First-principles data

Formula; Space group; Functional; Remark; Result
K2HfO3; Pnma; an optimally tuned hybrid (PBE-based, with a spin-orbit correction); -; theoretical difference between the minimum direct gap and the fundamental gap with the optimally tuned hybrid functional 0.00 eV
Er2(C2O4)(HPO3)2·4H2O; P-1, #2; an optimally tuned hybrid (PBE-based); 4f levels left out; "theoretical difference between the minimum direct gap and the fundamental gap with the optimally tuned hybrid functional 0.05 eV; optimally tuned short-range exact-exchange fraction 42.5 %; mean-square spread of the Wannier orbital chosen for optimal tuning 0.75 Å²"